Computed values

HfCl4 adsorbed on a full inhibitor layer of phenol (bound by phenol → C6H5O* + ½ H2; 2.7 per nm²), less one molecule per cell, on bare W(110) (1.48 nm² cell) was studied in rev-vdW-DF2//r2SCAN+rVV10 (remark: not checked against measurements), where its molecular adsorption energy (negative if bound) equals -2.30 eV. The reaction [C6H6N]* + HfCp(OMe)3 → OMe* + [C6H6N]Hf(C5H5)(OMe)2 (HfCp(OMe)3 = (cyclopentadienyl)trimethoxohafnium) at a full inhibitor layer of aniline (bound by aniline + OH* → C6H6N* + H2O; 4.2 per nm²) on amorphous HfO2 with 6.7 OH per nm² (1.19 nm² cell, gas at 10 Pa) was studied in transition-state theory on r2SCAN+rVV10 (remark: not checked against measurements; one patch of a glass that a learned potential made; with estimated vibrations), where its log10 of the net rate per site in s⁻¹, ignoring competing reactions (150 °C) equals -18.7, its log10 of the net rate per site in s⁻¹, ignoring competing reactions (250 °C) equals -16.4 and its log10 of the net rate per site in s⁻¹, ignoring competing reactions (350 °C) equals -14.9. The reaction Ru(tmm)(CO)3 → C7H5O3Ru* + H* (by C-H scission; Ru(tmm)(CO)3 = tricarbonyl(trimethylenemethane)ruthenium) at a full inhibitor layer of (tert-butyl)(dimethylamino)dimethylsilane (bound by SiMe2(tBu)(NMe2) → SiC8H20N* + ½ H2; 1.9 per nm²) on pristine Ru(0001) (1.57 nm² cell) was studied in r2SCAN+rVV10 (remark: an unconfirmed saddle; the inhibitors move aside, over an unknown barrier), where its Bader charge of the reacting C atom at the transition state equals -0.37 e and its Bader charge of the reacting H atom at the transition state equals -0.04 e. Within transition-state theory on optB88-vdW//r2SCAN+rVV10, bis(ethylbenzene)molybdenum adsorbed on Si-H-terminated α-cristobalite SiO2(101) (4.9 groups/nm²) (1.63 nm² cell) (remark: not checked against measurements) is found to have a log10 of the rate constant of molecular desorption in s⁻¹ (150 °C) of 9.6, a log10 of the rate constant of molecular desorption in s⁻¹ (250 °C) of 11.2, a log10 of the rate constant of molecular desorption in s⁻¹ (350 °C) of 12.3 and a log10 of the rate constant of molecular desorption in s⁻¹ (450 °C) of 13.0. Within transition-state theory on r2SCAN+rVV10, the reaction RuO4 → RuO4* (between the inhibitors) at a full inhibitor layer of 1-hexyne (bound by BuCCH → C6H9* + ½ H2; 5.6 per nm²) on bare (100) face of TiN (1.78 nm² cell, gas at 10 Pa) (remark: not checked against measurements; from a constrained structure, not a true saddle; its electronic state is in doubt; other bonds change too; the adsorbed precursor is ionized, so this holds only at about one per cell; the inhibitors move aside, over an unknown barrier; the top may be a constrained point on the way into the layer; with estimated vibrations) is found to have a log10 of the net rate per site in s⁻¹, ignoring competing reactions (150 °C) of 4.3, a log10 of the net rate per site in s⁻¹, ignoring competing reactions (250 °C) of 4.2 and a log10 of the net rate per site in s⁻¹, ignoring competing reactions (350 °C) of 4.2.